When Mo_i in amorphous HfAl₂O₅ (q = +4, average of the lowest-energy sites of the cells) is calculated with r2SCAN meta-GGA (remark: a learned potential made the glass), the total magnetization is 1 Bohr magnetons.

We ran HSE06 hybrid DFT on B on Si's site with added H near the interface of SiO2 on Si(001) (model 3) (1.8 Å into the Si from interface 1) (remark: one site in one model; the passivant doesn't stay bonded at the defect; its depth differs with its charge) and found that its net spin magnetic moment in charge state -1 is 1 Bohr magnetons and its largest local magnetic moment by Hirshfeld analysis, on B, charge state -1 is 0.41 Bohr magnetons.

When C_Si near the interface of 4H-SiC(112̄0) capped with nitrided SiO₂ (4-fold C-coordinated site in 4H-SiC, 3.7 Å away from interface 1) is calculated with HSE06 hybrid DFT (remark: one site in one model), the net spin magnetic moment in charge state +1 is 1 Bohr magnetons, the shortest bond length of the C atom, to C, charge state +1 is 1.513 Å, the partial charge of the carbon atom from intrinsic atomic orbitals, charge state +1 is 0.18 e and the largest local magnetic moment by Hirshfeld analysis, on C, charge state +1 is 0.57 Bohr magnetons.

When aluminum substituting for gallium near the interface of amorphous Al₂O₃ on amorphous InGaZnO₄ (within a-InGaZnO₄, 0.3 Å beyond interface 2, first shell of 5 O) is calculated with HSE06 hybrid DFT (remark: one site in one model), the net spin magnetic moment in charge state +1 is 1 Bohr magnetons, the d_min of the Al atom (bond to O, q = +1) is 1.806 Å, the partial charge of the aluminum atom from intrinsic atomic orbitals, charge state +1 is 1.29 e and the largest local magnetic moment by Hirshfeld analysis, on O, charge state +1 is 0.49 Bohr magnetons.

We ran HSE06 hybrid DFT on O_i near the HfO₂/SiO₂/Si₀.₅Ge₀.₅(001) interface (Si₀.₅Ge₀.₅ strained to Si) (0.1 Å from the upper (001) face of Si₀.₅Ge₀.₅, interface 1, into amorphous SiO₂, bonded to 2 Si (charge 0) or 2 Si (charge -2)) (remark: one site in one model; the defect moves or rebonds away from this site) and found that its net spin magnetic moment in charge state 0 is 0.00 Bohr magnetons, its d_min of the O atom (bond to Si, q = 0) is 1.616 Å and its partial charge of the oxygen atom from intrinsic atomic orbitals, charge state 0 is -0.91 e.

We ran HSE06+D3(BJ) on the H interstitial near the amorphous Al₂O₃/monolayer MoS₂ interface (5.7 Å from interface 2 in a-Al₂O₃, bonded to 1 O for q = +1 and to 2 Al for q = -1) (remark: one site in one model) and found that its net spin magnetic moment in charge state -1 is 0.00 Bohr magnetons, its d_min of the H atom (bond to Al, q = -1) is 1.654 Å and its partial charge of the hydrogen atom from intrinsic atomic orbitals, charge state -1 is -0.26 e.

We ran r2SCAN+rVV10 on a lone F atom on free-standing monolayer h-BN with a four-atom defect hole consisting of one N site and its three neighbouring sites (at the penetration transition state) (remark: bonds of the sheet break open) and found that its total spin moment Ms is 1 Bohr magnetons.

We ran HSE06 hybrid DFT on an O vacancy near the interface of amorphous Y2O3 on amorphous SiO2 (0.7 Å into the amorphous Y2O3 from interface 1, at a site bonded to 1 Si + 3 Y) (remark: one site in one model) and found that its net spin magnetic moment in charge state 0 is 0.00 Bohr magnetons and its shortest interatomic distance across the vacant site, Si-Y, for charge state q = 0 is 2.88 Å.

We ran HSE06 hybrid DFT on Si dangling bond back-bonded to three Si atoms, plus added NH₂, near the Al₂O₃/Si(001) interface (d = 0.9 Å into Si, interface 1: upper Si(001)/Al₂O₃) (remark: one site in one model; the passivant also bonds to other atoms; its depth differs with its charge) and found that its net spin magnetic moment in charge state 0 is 0.00 Bohr magnetons.

When interstitial H near the interface of amorphous Al2O3 on SnO(001) (0.2 Å into the SnO from interface 1, bonded to 1 O at charge +1, bonded to 1 Sn at charge -1) is calculated with HSE06+D3(BJ) (remark: one site in one model), the net spin magnetic moment in charge state -1 is 0.00 Bohr magnetons, the d_min of the H atom (bond to Sn, q = -1) is 1.849 Å and the partial charge of the hydrogen atom from intrinsic atomic orbitals, charge state -1 is -0.24 e.

When V_P near the interface of a HfO₂ layer on the In-terminated InP(001) surface (2.0 Å into the InP from interface 2, the lower cation-terminated (001) face of InP against HfO2, at a site bonded to 4 In) is calculated with HSE06 hybrid DFT (remark: one site in one model), the net spin magnetic moment in charge state -1 is 0.00 Bohr magnetons and the R_min(In-In) across the vacancy (charge -1) is 3.02 Å.

When a regular Si-Si bond with added 2 H near the interface of Si4O5N2 on Si(001) (0.1 Å into the amorphous Si4O5N2 from interface 2) is calculated with HSE06 hybrid DFT (remark: one site in one model), the net spin magnetic moment in charge state 0 is 0.00 Bohr magnetons.

When interstitial O near the interface of amorphous HfO2 on amorphous Al2O3 (3.1 Å into the amorphous HfO2 from interface 1, bonded to 2 Hf + 1 O at charge +2, bonded to 3 Hf at charge -2) is calculated with HSE06 hybrid DFT (remark: one site in one model), the net spin magnetic moment in charge state +1 is 1 Bohr magnetons, the shortest bond length of the O atom, to O, charge state +1 is 1.313 Å, the partial charge of the oxygen atom from intrinsic atomic orbitals, charge state +1 is -0.17 e and the largest local magnetic moment by Hirshfeld analysis, on O, charge state +1 is 0.54 Bohr magnetons.

When nitrogen substituting for oxygen near the interface of amorphous SiO₂ on amorphous InGaZnO₄ (d = 6.5 Å from interface 1 into a-InGaZnO₄, first shell 1 Ga / 1 In / 1 Zn) is calculated with HSE06 hybrid DFT (remark: one site in one model), the net spin magnetic moment in charge state -1 is 0.00 Bohr magnetons, the d_min of the N atom (bond to Ga, q = -1) is 1.883 Å and the partial charge of the nitrogen atom from intrinsic atomic orbitals, charge state -1 is -1.09 e.

When interstitial hydrogen near the interface between SiO₂ and Ge(001) (1.0 Å from interface 2 in a-SiO₂, bonded to 1 O for q = +1 and to 1 O for q = -1) is calculated with HSE06 hybrid DFT (remark: one site in one model; the H stays a proton, with its electrons on the stack's own atoms), the net spin magnetic moment in charge state 0 is 1 Bohr magnetons, the d_min of the H atom (bond to O, q = 0) is 0.965 Å, the partial charge of the hydrogen atom from intrinsic atomic orbitals, charge state 0 is 0.42 e and the largest local magnetic moment by Hirshfeld analysis, on Ge, charge state 0 is 0.48 Bohr magnetons.

When the H interstitial near the interfaces of a HfO₂/SiO₂/Si(001) gate stack (2.0 Å deep in a-HfO₂ from interface 3, the 2nd SiO₂/HfO₂ interface, bonded to 1 O at q = +1, to 2 Hf at q = -1) is calculated with HSE06 hybrid DFT (remark: one site in one model), the net spin magnetic moment in charge state +1 is 0.00 Bohr magnetons, the d_min of the H atom (bond to O, q = +1) is 0.998 Å and the partial charge of the hydrogen atom from intrinsic atomic orbitals, charge state +1 is 0.36 e.

When V_O–F complex near the a-Hf₀.₅Zr₀.₅O₂/a-SiO₂ interface (within non-crystalline Hf₀.₅Zr₀.₅O₂, 0.3 Å from interface no. 1) is calculated with HSE06 hybrid DFT (remark: one site in one model), the net spin magnetic moment in charge state 0 is 1 Bohr magnetons, the d_min of the F atom (bond to Si, q = 0) is 1.615 Å, the partial charge of the fluorine atom from intrinsic atomic orbitals, charge state 0 is -0.51 e and the largest local magnetic moment by Hirshfeld analysis, on Zr, charge state 0 is 0.54 Bohr magnetons.

We ran RPBE-D3(0) on r2SCAN+rVV10 geometries on one Br atom on free-standing graphene with a four-atom hole (one C and its three neighbours) whose 6 rim atoms each carry one H (in its as-landed position) and found that its total spin moment Ms is 1 Bohr magnetons.

When silicon substituting for hafnium near the interface of amorphous HfO₂ on amorphous InGaZn₄O₇ (within a-HfO₂, 2.5 Å beyond interface 1, first shell of 7 O) is calculated with HSE06 hybrid DFT (remark: one site in one model), the net spin magnetic moment in charge state +1 is 1 Bohr magnetons, the d_min of the Si atom (bond to O, q = +1) is 1.607 Å, the partial charge of the silicon atom from intrinsic atomic orbitals, charge state +1 is 1.69 e and the largest local magnetic moment by Hirshfeld analysis, on O, charge state +1 is 0.71 Bohr magnetons.

When a V_O–Cl complex near the SiO₂/polar GaN interface (SiO₂/GaN interface #1 (Ga-polar, (0001)), 0.7 Å on the amorphous SiO₂ side) is calculated with HSE06 hybrid DFT (remark: one site in one model), the net spin magnetic moment in charge state 0 is 1 Bohr magnetons, the d_min of the Cl atom (bond to Si, q = 0) is 2.142 Å, the partial charge of the chlorine atom from intrinsic atomic orbitals, charge state 0 is -0.10 e and the largest local magnetic moment by Hirshfeld analysis, on Ga, charge state 0 is 0.53 Bohr magnetons.

When O vacancy with 2 added F atoms near the amorphous HfO₂/amorphous InGaZnO₄ interface (within non-crystalline HfO₂, 5.7 Å from interface no. 1) is calculated with HSE06 hybrid DFT (remark: one site in one model), the net spin magnetic moment in charge state 0 is 0.00 Bohr magnetons.

We ran HSE06 hybrid DFT on Cr adsorbed on a freestanding phosphorene monolayer (remark: the same atoms are lower as another defect; such sites, shapes and spins missed their lab check) and found that its total spin magnetisation (q = +1) is 5 Bohr magnetons, its minimum Cr–P distance for defect charge +1 is 2.46 Å, its Δz of Cr above the outermost atomic plane (q = +1) is 1.42 Å, its Bader charge of Cr for the defect in charge state +1 is 0.81 e, its minimum Cr–P distance for defect charge 0 is 2.48 Å and its Δz of Cr above the outermost atomic plane (q = 0) is 1.53 Å.

We ran HSE06 hybrid DFT on F adatom on free-standing monolayer 2H-WTe₂ (remark: such sites, shapes and spins missed their lab check) and found that its total spin magnetisation (q = +1) is 0.0 Bohr magnetons, its minimum F–Te distance for defect charge +1 is 1.93 Å, its Δz of F above the outermost atomic plane (q = +1) is 1.46 Å, its Bader charge of F for the defect in charge state +1 is -0.70 e, its total spin magnetisation (q = 0) is 1 Bohr magnetons and its minimum F–Te distance for defect charge 0 is 2.09 Å.

We ran RPBE-D3(0) on r2SCAN+rVV10 geometries on one P atom interacting with a free-standing 1H-WS₂ monolayer containing one V_S on its top face (where it lands from below) and found that its total spin moment Ms is 1 Bohr magnetons.

When a regular Si-Si bond with added 2 H near the interface of SiO2 on Si0.5Ge0.5(001) strained to Si (1.6 Å into the Si0.5Ge0.5 from interface 1) is calculated with HSE06 hybrid DFT (remark: one site in one model; the passivant doesn't stay bonded at the defect; the defect moves or rebonds away from this site; its rebonding leaves an atom further out short of a bond; its depth differs with its charge), the net spin magnetic moment in charge state +1 is 1 Bohr magnetons and the largest local magnetic moment by Hirshfeld analysis, on Si, charge state +1 is 0.50 Bohr magnetons.

We ran HSE06 hybrid DFT on indium vacancy near the Al₂O₃/In₀.₅Ga₀.₅As(110) interface (in In₀.₅Ga₀.₅As, 2.6 Å off interface 2, lower face (110) of In₀.₅Ga₀.₅As against Al₂O₃, bonded to 4 As) (remark: one site in one model; the defect moves or rebonds away from this site) and found that its net spin magnetic moment in charge state +1 is 0.00 Bohr magnetons and its R_min(As-As) across the vacancy (charge +1) is 2.47 Å.

We ran HSE06 hybrid DFT on an O vacancy with added H near the interface of amorphous HfO2 on amorphous SiO2 (2.0 Å into the amorphous HfO2 from interface 1) (remark: one site in one model) and found that its net spin magnetic moment in charge state -2 is 1 Bohr magnetons, its d_min of the H atom (bond to Hf, q = -2) is 1.847 Å, its partial charge of the hydrogen atom from intrinsic atomic orbitals, charge state -2 is -0.21 e and its largest local magnetic moment by Hirshfeld analysis, on Hf, charge state -2 is 0.30 Bohr magnetons.

When an O vacancy with added N near the interface of amorphous Al2O3 on amorphous InGa3Zn2O8 (0.8 Å into the amorphous InGa3Zn2O8 from interface 2) is calculated with HSE06 hybrid DFT (remark: one site in one model; the passivant doesn't stay bonded at the defect), the net spin magnetic moment in charge state +5 is 0.00 Bohr magnetons, the d_min of the N atom (bond to O, q = +5) is 1.224 Å and the partial charge of the nitrogen atom from intrinsic atomic orbitals, charge state +5 is 0.38 e.

When a Si dangling bond (backed by two Si and one Ge) with N in place of the Si near the interface of SiO2 on Si0.75Ge0.25(110) strained to Si (0.9 Å from interface 2 on the Si₀.₇₅Ge₀.₂₅ side) is calculated with HSE06 hybrid DFT (remark: one site in one model), the net spin magnetic moment in charge state 0 is 0.00 Bohr magnetons, the d_min of the N atom (bond to Si, q = 0) is 1.795 Å and the partial charge of the nitrogen atom from intrinsic atomic orbitals, charge state 0 is -0.98 e.

We ran HSE06 hybrid DFT on interstitial hydrogen near the interface between Si₂N₂O and Si(001) (depth 8.4 Å in Si (interface 1), bonded to 2 Si in charge state +1 and to 1 Si in charge state -1) (remark: one site in one model) and found that its net spin magnetic moment in charge state 0 is 1 Bohr magnetons, its d_min of the H atom (bond to Si, q = 0) is 1.629 Å, its partial charge of the hydrogen atom from intrinsic atomic orbitals, charge state 0 is -0.11 e and its largest local magnetic moment by Hirshfeld analysis, on Si, charge state 0 is 0.17 Bohr magnetons.

When interstitial O near the interface of amorphous ZrO2 on amorphous Al2O3 (5.3 Å into the amorphous ZrO2 from interface 1, bonded to 1 O + 2 Zr at charge +2, bonded to 3 Zr at charge -2) is calculated with HSE06 hybrid DFT (remark: one site in one model), the net spin magnetic moment in charge state 0 is 0.00 Bohr magnetons, the shortest bond length of the O atom, to O, charge state 0 is 1.402 Å and the partial charge of the oxygen atom from intrinsic atomic orbitals, charge state 0 is -0.40 e.

When an O vacancy near the interface of amorphous HfO₂ on one-layer MoS₂ (within a-HfO₂, 6.1 Å beyond interface 2, first shell of 3 Hf) is calculated with HSE06+D3(BJ) (remark: one site in one model), the net spin magnetic moment in charge state +1 is 1 Bohr magnetons, the R_min(Hf-Hf) across the vacancy (charge +1) is 3.47 Å and the largest local magnetic moment by Hirshfeld analysis, on Hf, charge state +1 is 0.56 Bohr magnetons.